First-principles data

We ran r2SCAN on Li2MnSi4O10 (P-1) and found that its E_f is -2.8 eV/atom.